VNi (#123), (1 0 0) slab, NM calculation | r²SCAN | surface energy 3.13 J/m2
CrB-type vanadium monoboride, (1 1 1) slab | GGA-PBEsol | surface energy 3.74 J/m2
ZnInAsTe (#31) | HSE | net moment 0.00 μB/atom
CaOs4Sb12 skutterudite, (3 1 0) slab | r²SCAN | surface energy 0.96 J/m2
RbSrNb2O6 (#123), (0 0 1) slab | r²SCAN | surface energy 1.09 J/m2
BaGeTeO6 (#188) | r²SCAN | bulk modulus 106 GPa
Sr4Pd5ZnP6 (#12) | r²SCAN | energy of formation -0.95 eV/atom
L12 VPd3, (1 0 0) slab | r²SCAN | surface energy 1.81 J/m2
L12 FeNi3 | Meep, on r²SCAN | wire-grid extinction ratio at 365 nm 28.2 dB | wire-grid transmittance at 365 nm 73 %
SrAlSiN3 (#4) | r²SCAN | density 4.18 g/cm³ | energy above competing phases 6 meV/atom | cohesive energy 5.54 eV/atom; vs measured: SrAlSiN3 (orthorhombic, Cmc21): density 4.145 g/cm³ (calculated from X-ray cell)
stannite CuZn2GaSe4 (#121) | r²SCAN | lattice thermal conductivity in its best direction at 300 K by the Boltzmann equation in r2SCAN 10.00 W/(m K)
Cd2Si2As3P (#5) | r²SCAN | lattice thermal conductivity along a at 300 K by the Boltzmann equation in r2SCAN 7.75 W/(m K) | lattice thermal conductivity along b at 300 K by the Boltzmann equation in r2SCAN 8.38 W/(m K) | lattice thermal conductivity along c at 300 K by the Boltzmann equation in r2SCAN 9.06 W/(m K) | free path beyond which half of the heat is carried at 300 K by the Boltzmann equation in r2SCAN 301.8 nm | mean lattice thermal conductivity with one isotope of each element at 300 K by the Boltzmann equation in r2SCAN 8.57 W/(m K) | share of the heat-carrying phonons' scattering that is by four-phonon collisions at 300 K by the Boltzmann equation in r2SCAN 13.6 %
Tl2B12H12 (Fm-3) | r²SCAN+rVV10 | volume 11.4 Å³/atom
SrPtGe2 (Cmcm) | r²SCAN, from the Fermi surface | mean plasma frequency 4.39 eV
terbium(III) telluride (#70) | Boltzmann equation in r²SCAN | share of the lattice thermal conductivity that is tunnelling between modes at 300 K by the Boltzmann equation in r2SCAN 6.94 % | ratio of the best direction's lattice thermal conductivity to the worst's at 300 K by the Boltzmann equation in r2SCAN 1.11 | lattice thermal conductivity in its worst direction at 300 K by the Boltzmann equation in r2SCAN 2.07 W/(m K) | mean width of the phonons, as a share of their frequency, in r2SCAN at 300 K 1.2 % | mean lattice thermal conductivity at 300 K by the Boltzmann equation in r2SCAN 2.15 W/(m K)
ZnGa2GeN4 (#121), (1 0 2) slab | r²SCAN+rVV10 | ionization energy 5.61 eV